Simulation summary

* RuIrCo2Zn12 (Fmm2, orthorhombic): HSE06 enthalpy of formation -0.01 eV per atom
* SnSi5CGe5 (Pmm2, orthorhombic): r²SCAN lattice parameter a 3.823 Å, cell parameter along the b axis 3.848 Å, unit-cell edge length c 16.48 Å
* Mg3ZnO4 (Cmmm): PBEsol volume per atom 9.4 Å3/atom
* Sc4Pd2NiZn (R-3m, rhombohedral), neutral point defect Sc_Zn, 32-atom cell: r²SCAN average outward relaxation of the first-neighbor shell around the defect 0.007 Å, largest displacement of a host atom 0.121 Å
* NbMoN (P4/nmm, tetragonal), neutral point defect V_Nb, 24-atom cell, from the pure elements: PBEsol formation energy 3.51 eV
* LuGe2TaO8 (I-4, tetragonal), neutral point defect V_Ge (site 2 of 2), 24-atom cell: mTASK (remark: doubtful) calculated width of the largest electronic gap close to EF 2.095 eV
* BaGa2Si2 (Cmcm, orthorhombic), neutral point defect V_Si, 30-atom cell: HISS density of states within about 0.4 eV of the Fermi energy 0.205 states/eV per atom
* Ag5Cu (P4/mmm, tetragonal), neutral point defect Ag_i, 24-atom cell: HSEsol density of states within about 0.4 eV of the Fermi energy 0.219 states/eV per atom
* KNa2P (Fm-3m, cubic), (110) facet, 12.7 Å film: HSE12s ionisation energy 3.21 eV
* ZrMoHfTaC2N2 (C2/m): r²SCAN density of states within about 0.4 eV of the Fermi energy 0.315 states/eV per atom
* CaIrIn4 (Pmma, orthorhombic): HSEsol density of states within about 0.4 eV of the Fermi energy 0.213 states/eV per atom
* ZrTi4S10 (P-3m1, trigonal), neutral point defect O_i, 45-atom cell, from the pure elements: r2SCAN+D3(BJ) formation energy -0.91 eV